DFT results

PBE+D3 gives Na2Ti3O7 [P21/m] (remark: the highest polar mode's) a TO phonon at Γ of 891 cm⁻¹.

DFT-LDA predicts that ZrS<sub>3</sub> [P2<sub>1</sub>/m] (remark: the highest polar mode's) has a TO phonon at Γ of 505 cm⁻¹.